adsorbate-free W (110) facet, surface W atom (bonded to 10 W, and to N of the adsorbate; 0.1 Å above the adsorbate-free surface's top heavy atom) beside intact adsorbed pyridine, adsorbate coverage of 0.88 per nm² by r2SCAN on r2SCAN+rVV10 geometries → Bader charge of W (ground state) 0.41 e, Bader charge of W (with the core hole, counting its charge) -0.16 e